Simulation summary

1. Ru-Pd compound RuPd3 [#221]: r2SCAN meta-GGA formation energy 0.23 eV per atom
2. Y-Pd-Zn-Al compound Y4PdZn2Al [#166]: HSE06 hybrid DFT (remark: doubtful: it includes the strain energy of another functional's geometry) formation energy -0.58 eV per atom